crystal	system	theory	remark	result
interstitial carbon close to the interface of nitridated SiO2 on the polar faces of 4H-SiC	5.5 Å into the amorphous SiO2 from interface 1, the Si face, (0001), of 4H-SiC against nitrided SiO2, bonded to 1 O + 1 Si at charge +2, bonded to 1 O + 2 Si at charge -1	HSE06 hybrid DFT	one site in one model; includes a wider rearrangement of the stack; the defect moves or rebonds away from this site; this method missed its lab check	defect effective U parameter centered on charge state 0 3.07 eV
V_Ga near the Al2O3/In0.5Ga0.5As(001) interface with As termination	depth 5.4 Å in In0.5Ga0.5As from interface 2, the lower (001) In0.5Ga0.5As face, As-terminated, in contact with Al2O3, bonded to 4 As	TASK	one site in one model; the defect moves or rebonds away from this site; includes a wider rearrangement of the stack; the same calculation in HSE06 missed its lab check	defect effective U parameter centered on charge state -1 0.73 eV; defect effective U parameter centered on charge state -2 -0.25 eV
Ga interstitial at the a-SiO2/a-InGaZnO4 interface, structural model 2	0.5 Å into the amorphous InGaZnO4 from interface 2, bonded to 5 O at charge +3, bonded to 1 In + 3 O at charge +1	HSE06 hybrid DFT	one site in one model; includes a wider rearrangement of the stack; the defect moves or rebonds away from this site; not converged with the cell's size; its depth differs with its charge; this method missed its lab check	defect effective U parameter centered on charge state +2 -1.96 eV
unsaturated bond on a Ga atom bonded to three N atoms, close to the interface of Si3N4 on GaN(1-100)	d_int = 0.6 Å (in GaN, from interface #1)	r2SCAN meta-GGA	one site in one model; the same calculation in HSE06 failed its lab check on Si and SiC	defect effective U parameter centered on charge state 0 0.56 eV
N_O point defect close to the interface of amorphous HfO2 on amorphous InGaZn4O7	0.8 Å from interface 2 in a-InGaZn4O7, coordinated by 1 Hf, 1 In and 2 Zn	TASK	one site in one model; includes a wider rearrangement of the stack; not converged with the cell's size; the same calculation in HSE06 missed its lab check	defect effective U parameter centered on charge state +4 0.93 eV; defect effective U parameter centered on charge state +3 -0.28 eV; defect effective U parameter centered on charge state +2 0.41 eV; defect effective U parameter centered on charge state +1 -0.53 eV
extra oxygen atom in an interstitial position near the boundary between Al2O3 (amorphous) and MoS2 (monolayer)	0.4 Å into the monolayer MoS2 from interface 1, bonded to 1 S at charge 0, bonded to 2 Al + 1 H at charge -2	HSE06+D3(BJ)	one site in one model; includes a wider rearrangement of the stack; the defect moves or rebonds away from this site; not converged with the cell's size; its depth differs with its charge; this method missed its lab check	defect effective U parameter centered on charge state -1 -1.94 eV
near-interface V_O, amorphous HfO2 on 1L WSe2	interface 1, depth 2.0 Å into a-HfO2, 3 hafnium neighbors	TASK	one site in one model; the defect moves or rebonds away from this site; includes a wider rearrangement of the stack; a lower structure may be missing; the same calculation in HSE06 missed its lab check	defect effective U parameter centered on charge state +1 -0.54 eV
extra oxygen atom in an interstitial position near the boundary between HfO2 (amorphous) and MoS2 (monolayer)	0.1 Å into the monolayer MoS2 from interface 1, bonded to 1 S at charge 0, bonded to 1 H + 1 Hf at charge -2	TASK	one site in one model; the defect moves or rebonds away from this site; the same calculation in HSE06 missed its lab check	defect effective U parameter centered on charge state -1 -0.99 eV
nitrogen vacancy near the Si3N4/Si(001) interface	0.5 Å into Si from interface 2, 3-fold Si-coordinated site	HSE06 hybrid DFT	one site in one model; the carrier is trapped on other atoms nearby; its rebonding leaves an atom further out short of a bond; not converged with the cell's size; this method missed its lab check	defect effective U parameter centered on charge state 0 0.42 eV
an O vacancy near the interface of SiO2 on Si0.5Ge0.5(001) strained to Si	0.4 Å into the amorphous SiO2 from interface 1, at a site bonded to 2 Si	HISS	one site in one model; the same calculation in HSE06 missed its lab check	defect effective U parameter centered on charge state +1 -2.81 eV
O interstitial in amorphous In-Ga-Zn-O (In:Ga:Zn = 4:1:1)	at a site where it rests at charge 0 as a peroxide ion, with O bonded to In at 2.32 Å, In at 2.35 Å, Zn at 2.49 Å, and O bonded to In at 2.24 Å, In at 2.27 Å, In at 2.62 Å	r2SCAN meta-GGA	a learned potential made the glass; not checked against measurements, and a related check on crystals missed; a single hole may be bound too weakly; one site in one model; includes a lasting rearrangement of the glass	effective U parameter (correlation energy) -0.55 eV
single As vacancy near where Al2O3 meets the In-terminated (001) face of InAs	interface 1, upper (001) surface of InAs, cation-terminated, adjoining Al2O3: site 2.0 Å within InAs, bonded to 4 In	r2SCAN meta-GGA	one site in one model; includes a wider rearrangement of the stack; the defect moves or rebonds away from this site; not converged with the cell's size; the same calculation in HSE06 missed its lab check	defect effective U parameter centered on charge state -2 -0.69 eV
interstitial O near the interfaces of the ZrO2/SiO2/Si(001) structure	0.2 Å into the amorphous SiO2 from interface 3, the second interface of SiO2 with ZrO2, bonded to 1 O + 2 Zr at charge 0, bonded to 2 Zr at charge -2	HISS	one site in one model; the defect moves or rebonds away from this site; not converged with the cell's size; its depth differs with its charge; the same calculation in HSE06 missed its lab check	defect effective U parameter centered on charge state -1 -1.36 eV
interstitial oxygen in amorphous indium gallium oxide (In:Ga = 2:1)	where the defect of charge 0 is a peroxide species, first O coordinated to Ga at 1.92 Å and In at 2.18 Å, second to In at 2.15 and 2.26 Å	r2SCAN meta-GGA	a learned potential made the glass; not checked against measurements, and a related check on crystals missed; a single hole may be bound too weakly; one site in one model	effective U parameter (correlation energy) -0.56 eV
interstitial O in amorphous In-Ga-Zn oxide (In:Ga:Zn = 3:1:1)	at a site where it rests at charge 0 as a peroxide ion, with O bonded to Zn at 2.00 Å, In at 2.19 Å, In at 2.21 Å, and O bonded to In at 2.33 Å, In at 2.42 Å, Zn at 2.50 Å, In at 2.55 Å	HISS	a learned potential made the glass; not checked against measurements, and a related check on crystals missed; a single hole may be bound too weakly; one site in one model; includes a lasting rearrangement of the glass	effective U parameter (correlation energy) -0.13 eV
a Si vacancy near the interface of Al2O3 on 4H-SiC(0001)	5.9 Å into the 4H-SiC from interface 1, the Si face, (0001), of 4H-SiC against Al2O3, at a site bonded to 4 C	HSE06 hybrid DFT	one site in one model; the defect moves or rebonds away from this site; this method missed its lab check	defect effective U parameter centered on charge state +1 0.69 eV; defect effective U parameter centered on charge state 0 0.03 eV; defect effective U parameter centered on charge state -1 0.33 eV
Ga vacancy near the GaN(0001)/HfO2 interface	6.1 Å into GaN from interface 1, Ga-polarity (0001) face of GaN touching HfO2, 4 bonds to N	TASK	one site in one model; not converged with the cell's size; the same calculation in HSE06 missed its lab check	defect effective U parameter centered on charge state -2 0.06 eV
a Si vacancy near the interface of Si2N2O on Si(001)	2.3 Å into the Si from interface 1, at a site bonded to 4 Si	TASK	one site in one model; a nearby site is lower; a lower state of another sort isn't counted; includes a wider rearrangement of the stack; the same calculation in HSE06 missed its lab check	defect effective U parameter centered on charge state 0 1.07 eV
oxygen vacancy near the SiO2/Si(001) interface	interface 2, depth 3.1 Å into a-SiO2, 2 silicon neighbors	HISS	one site in one model; its rebonding leaves an atom further out short of a bond; the defect moves or rebonds away from this site; the same calculation in HSE06 missed its lab check	defect effective U parameter centered on charge state -1 -0.41 eV
O interstitial near the Al2SiO5/GaN(0001) interface	1.3 Å into a-Al2SiO5 from interface 2, N-face GaN(000-1)/a-Al2SiO5, bonded to 2 Al + 1 Si for q = +2, to 3 Al for q = -2	HISS	one site in one model; the defect moves or rebonds away from this site; the same calculation in HSE06 missed its lab check	defect effective U parameter centered on charge state +1 0.69 eV
N_O point defect close to the interface of amorphous Al2O3 on amorphous InGaZn4O7	6.4 Å from interface 1 in a-InGaZn4O7, coordinated by 1 Ga, 1 In and 2 Zn	TASK	one site in one model; includes a wider rearrangement of the stack; the same calculation in HSE06 missed its lab check	defect effective U parameter centered on charge state +1 0.12 eV; defect effective U parameter centered on charge state 0 -0.53 eV
interstitial H near the interfaces of the HfO2/SiO2/Si(110) structure	1.2 Å into the Si from interface 1, the upper (110) face of Si against SiO2, bonded to 1 O at charge +1, bonded to 1 Si at charge -1	HISS	one site in one model; its depth differs with its charge; the same calculation in HSE06 missed its lab check	defect effective U parameter centered on charge state 0 0.15 eV
near-interface In vacancy at Al2O3 on In-terminated InP(001)	site 1.2 Å inside InP from interface 1, where the upper (001) face of InP, terminated by cations, meets Al2O3, with 2 O and 2 P nearest neighbours	r2SCAN meta-GGA	one site in one model; the defect moves or rebonds away from this site; includes a wider rearrangement of the stack; not converged with the cell's size; a charge may be bound only by the small cell; the same calculation in HSE06 missed its lab check	defect effective U parameter centered on charge state +2 -0.49 eV; defect effective U parameter centered on charge state +1 1.03 eV
vacant Ge site near the boundary between HfO2 and a Ge(001) substrate	in Ge, d = 4.7 Å from interface 1 (top Ge(001) face/HfO2), site CN = 4 (Ge)	HSE06 hybrid DFT	one site in one model; not converged with the cell's size; this method missed its lab check	defect effective U parameter centered on charge state 0 0.35 eV; defect effective U parameter centered on charge state -1 0.07 eV; defect effective U parameter centered on charge state -2 0.57 eV; defect effective U parameter centered on charge state -3 0.28 eV